First-principles data

| Compound | Case | Functional | Remark | Result |
|---|---|---|---|---|
| thermal ALD of CoAl on Al/Co-terminated CoAl(110) from Co(iPr-amd)2, then AlI3, then H2 | doses: 10 Pa for 2 s then 100 Pa for 10 s then 100 Pa for 10 s, with 5 s purges, iPr-amd: N,N'-diisopropylacetamidinate | a mean-field microkinetic model on r²SCAN+rVV10//rev-vdW-DF2 (worse than guessing on published processes) | this model missed its lab check; the precursor already loosens a ligand as it lands; the model has no sink for the precursor's carbon, so any that stays limits growth; the precursor may be bound too weakly, as this method favours another spin; the slab's lower magnetic state isn't used; no growth of CoAl, with solid AlN favoured; that may be false, as this functional puts deposition too far uphill; not yet steady | net Al gain per ALD cycle at a substrate temperature of 200 °C 0.0062 atoms/nm²; net Co gain per ALD cycle at a substrate temperature of 200 °C 0.0063 atoms/nm²; net Al gain per ALD cycle at a substrate temperature of 300 °C 0.00 atoms/nm²; net Co gain per ALD cycle at a substrate temperature of 300 °C 0.041 atoms/nm² |
| thermal ALD growth of Al<sub>3</sub>Ti on the aluminum-terminated (110) surface of Al<sub>3</sub>Ti by alternating exposures to Ti(C<sub>6</sub>H<sub>6</sub>)<sub>2</sub> (first) and Al(CH<sub>3</sub>CH(CH<sub>2</sub>)CH<sub>3</sub>)3 (second) | doses: 10 Pa for 2 s then 100 Pa for 10 s, with 5 s purges | a mean-field microkinetic model on optB88-vdW//rev-vdW-DF2 (worse than guessing on published processes) | this model missed its lab check; the model has no sink for the precursor's carbon, so any that stays limits growth; the cycles deposit an excess of the co-reactant's metal, with solid Al4C3 favoured; the co-reactant alone keeps depositing its own metal | net Al gain per ALD cycle at a substrate temperature of 200 °C 170 atoms/nm²; net Ti gain per ALD cycle at a substrate temperature of 200 °C 0.00 atoms/nm²; net Al gain per ALD cycle at a substrate temperature of 400 °C 3200 atoms/nm²; net Ti gain per ALD cycle at a substrate temperature of 400 °C 0.00 atoms/nm² |
| thermal ALD of RuAl on Al-terminated RuAl(100) from Ru(dmbd)(CO)3, then Al(N(CH3)2)3, then H2 | doses: 10 Pa for 2 s then 100 Pa for 10 s then 100 Pa for 10 s, with 5 s purges, dmbd: 2,3-dimethylbutadiene | a mean-field microkinetic model on RPBE//rev-vdW-DF2 (worse than guessing on published processes) | this model missed its lab check; growth from the precursor alone may be false; the model has no sink for the precursor's carbon, so any that stays limits growth; no growth of RuAl, with solid C favoured; that may be false, as this functional puts deposition too far uphill | net Al gain per ALD cycle at a substrate temperature of 100 °C 0.00 atoms/nm²; net Ru gain per ALD cycle at a substrate temperature of 100 °C 0.00 atoms/nm² |
| thermally activated (plasma-free) ALD of Al<sub>3</sub>Sc on Al<sub>3</sub>Sc(111) exposing both Al and Sc, exposures in the order ScBr<sub>3</sub>, Al(CH<sub>3</sub>)<sub>2</sub>Cl, H<sub>2</sub> | doses: 10 Pa for 2 s then 100 Pa for 10 s then 100 Pa for 10 s, with 5 s purges | a mean-field microkinetic model on r²SCAN+rVV10//rev-vdW-DF2 (worse than guessing on published processes) | this model missed its lab check; saturation is unsure, as dense layers rebuild the surface; the cycles deposit an excess of the co-reactant's metal, with solid C favoured; the co-reactant alone keeps depositing its own metal | net Al gain per ALD cycle at a substrate temperature of 300 °C 1.7 atoms/nm²; net Sc gain per ALD cycle at a substrate temperature of 300 °C 0.00 atoms/nm²; net Al gain per ALD cycle at a substrate temperature of 400 °C 380 atoms/nm²; net Sc gain per ALD cycle at a substrate temperature of 400 °C 0.039 atoms/nm² |
| thermal ALD of RhAl on Al/Rh-terminated RhAl(110) from RhCl3, then AlI3, then H2 | doses: 10 Pa for 2 s then 100 Pa for 10 s then 100 Pa for 10 s, with 5 s purges | a mean-field microkinetic model on RPBE//rev-vdW-DF2 (worse than guessing on published processes) | this model missed its lab check; growth from the precursor alone may be false; saturation is unsure, as dense layers rebuild the surface; self-limited growth, off the film's composition | net Al gain per ALD cycle at a substrate temperature of 100 °C 0.00 atoms/nm²; net Rh gain per ALD cycle at a substrate temperature of 100 °C 1.6 atoms/nm² |